Calculated properties

Formula; Space group; Case; Theory; Remark; Result
Ru2Al3; I4/mmm; Al on Ru's site paired with one Ru vacancy; r²SCAN + transition-state theory with r²SCAN vibrations; "this method missed its lab check on diffusion in compounds; uses lower magnetic states in which it wasn't relaxed"; log10 of the defect's own diffusion coefficient in cm²/s at 300 °C (in the basal plane) -25.6
surface vacancy in fcc Ir(111); -; ideal bulk-truncated surface; RPBE + transition-state theory with r²SCAN vibrations; the same calculation in r2SCAN missed its lab check on pure metals' adatoms; "log10 of the defect's own diffusion coefficient in cm²/s at 300 °C -19.4; log10 of the surface mass-transport diffusivity δD in cm³/s at 100 °C -56.3; log10 of the surface mass-transport diffusivity δD in cm³/s at 300 °C -39.6; log10 of the surface mass-transport diffusivity δD in cm³/s at 400 °C -35.0"
single Si vacancy on NbSi2(11-20) (C40 structure, Nb/Si termination); -; bulk-truncated surface, most stable termination; RPBE + transition-state theory with r²SCAN vibrations; "the same calculation in r2SCAN missed its lab check on pure metals' adatoms; its lowest form is Si vacancy plus Si on Nb's site plus Nb on Si's site; this ideal face wouldn't be stable in equilibrium"; "log10 of the defect's own diffusion coefficient in cm²/s at 300 °C (along [001]) -16.0; log10 of the surface mass-transport diffusivity δD in cm³/s at 100 °C (along [001], stoichiometric crystal) -47.4; log10 of the surface mass-transport diffusivity δD in cm³/s at 300 °C (along [001], stoichiometric crystal) -33.7; log10 of the surface mass-transport diffusivity δD in cm³/s at 400 °C (along [001], stoichiometric crystal) -29.8"
the Ta adatom on Si-terminated C40 TaSi2(10-10); -; top atoms shifted to the lowest form found in the cut's own cell; RPBE + transition-state theory with r²SCAN vibrations; "the same calculation in r2SCAN missed its lab check on pure metals' adatoms; its lowest form is Ta on Si's site plus Si adatom; a lower path may exist; may not be converged with the cell's size; this form of the face wouldn't be stable in equilibrium"; "log10 of the defect's own diffusion coefficient in cm²/s at 300 °C (along [010]) -13.5; log10 of the surface mass-transport diffusivity δD in cm³/s at 100 °C (along [010], stoichiometric crystal) -48.7; log10 of the surface mass-transport diffusivity δD in cm³/s at 300 °C (along [010], stoichiometric crystal) -34.7; log10 of the surface mass-transport diffusivity δD in cm³/s at 400 °C (along [010], stoichiometric crystal) -30.9"
IrSi; Pnma, No. 62; Ir_Si-V_Si pair; r²SCAN + transition-state theory with r²SCAN vibrations; "this method missed its lab check on diffusion in compounds; the perfect crystal would probably distort at 0 K; a lower path may exist; the crystal distorts easily, so it may depend on the cell"; log10 of the defect's own diffusion coefficient in cm²/s at 300 °C (along a) -16.5
surface vacancy V_Al on L1_2-structured Al3Li(111) with a mixed Al–Li top layer; -; lowest-energy surface reconstruction found within the (1×1) cell; r²SCAN + transition-state theory with r²SCAN vibrations; "this method missed its lab check on pure metals' adatoms; its lowest form is Al vacancy plus Li on Al's site plus Al on Li's site; a lower form of the defect may exist; this form of the face wouldn't be stable in equilibrium"; "log10 of the defect's own diffusion coefficient in cm²/s at 300 °C (across [10-1]) -7.9; log10 of the surface mass-transport diffusivity δD in cm³/s at 100 °C (across [10-1], stoichiometric crystal) -22.5; log10 of the surface mass-transport diffusivity δD in cm³/s at 300 °C (across [10-1], stoichiometric crystal) -18.0; log10 of the surface mass-transport diffusivity δD in cm³/s at 400 °C (across [10-1], stoichiometric crystal) -16.8"
Pt2Si; I4/mmm, No. 139; platinum self-interstitial (Pt_{i}); r²SCAN + transition-state theory with r²SCAN vibrations; this method missed its lab check on diffusion in compounds; log10 of the defect's own diffusion coefficient in cm²/s at 300 °C (in the basal plane) -9.7
HfAl3; I4/mmm, No. 139; hafnium monovacancy (V_{Hf}), D0₂₂ phase; r²SCAN + transition-state theory with r²SCAN vibrations; this method missed its lab check on diffusion in compounds; log10 of the defect's own diffusion coefficient in cm²/s at 300 °C (in the basal plane) -26.9
Si adatom on Si-terminated fluorite CoSi2(311); -; bulk-truncated surface, most stable termination; r²SCAN + transition-state theory with r²SCAN vibrations; "this method missed its lab check on pure metals' adatoms; the vibrations may not be converged with the k-points; this ideal face wouldn't be stable in equilibrium"; log10 of the defect's own diffusion coefficient in cm²/s at 300 °C (along [0-11]) -9.0
Cu; Fm-3m, No. 225; monovacancy (V_{Cu}); r²SCAN + transition-state theory with r²SCAN vibrations; this method missed its lab check on diffusion in compounds, but not in pure metals; log10 of the defect's own diffusion coefficient in cm²/s at 300 °C -8.8
Al_ad on fcc Al(331); -; ideal bulk-truncated surface; RPBE + transition-state theory with r²SCAN vibrations; the same calculation in r2SCAN missed its lab check; "log10 of the defect's own diffusion coefficient in cm²/s at 300 °C (along [-110]) -5.8; log10 of the surface mass-transport diffusivity δD in cm³/s at 100 °C (along [-110]) -18.3; log10 of the surface mass-transport diffusivity δD in cm³/s at 300 °C (along [-110]) -15.4; log10 of the surface mass-transport diffusivity δD in cm³/s at 400 °C (along [-110]) -14.6"
Zr2Si; I4/mcm; interstitial Zr; PBEsol + transition-state theory with r²SCAN vibrations; "the same calculation in r2SCAN missed its lab check on diffusion in compounds; a lower path may exist"; log10 of the defect's own diffusion coefficient in cm²/s at 300 °C (in the basal plane) -4.6
AlPd; P2_13, No. 198; Pd_Al-V_Al pair; r²SCAN + transition-state theory with r²SCAN vibrations; this method missed its lab check on diffusion in compounds; log10 of the defect's own diffusion coefficient in cm²/s at 300 °C -12.3
the Cu adatom on Al/Cu-terminated θ-CuAl2(101); -; top atoms shifted to the lowest form found in the cut's own cell; RPBE + transition-state theory with r²SCAN vibrations; "the same calculation in r2SCAN missed its lab check on pure metals' adatoms; its lowest form is Cu on Al's site plus Al adatom; a lower path may exist; this form of the face wouldn't be stable in equilibrium; the path runs obliquely to this direction"; "log10 of the defect's own diffusion coefficient in cm²/s at 300 °C (along [-1-11]) -9.2; log10 of the surface mass-transport diffusivity δD in cm³/s at 100 °C (along [-1-11], stoichiometric crystal) -23.8; log10 of the surface mass-transport diffusivity δD in cm³/s at 300 °C (along [-1-11], stoichiometric crystal) -18.8; log10 of the surface mass-transport diffusivity δD in cm³/s at 400 °C (along [-1-11], stoichiometric crystal) -17.5"
Si vacancy on the Si-terminated C49-ZrSi2(130) surface; -; bulk-truncated surface, most stable termination; PBEsol + transition-state theory with r²SCAN vibrations; "the same calculation in r2SCAN missed its lab check on pure metals' adatoms; this ideal face wouldn't be stable in equilibrium"; log10 of the defect's own diffusion coefficient in cm²/s at 300 °C (along [001]) -4.8
Si vacancy on Ni/Si-terminated fluorite NiSi2(331); -; bulk-truncated surface, most stable termination; RPBE + transition-state theory with r²SCAN vibrations; "the same calculation in r2SCAN missed its lab check on pure metals' adatoms; this ideal face wouldn't be stable in equilibrium"; log10 of the defect's own diffusion coefficient in cm²/s at 300 °C (along [-110]) -9.1